Within r2SCAN, Ni2 O4 Sn1 in Fd-3m (remark: not the ground state) is found to have a m_e* of 0.33 m0.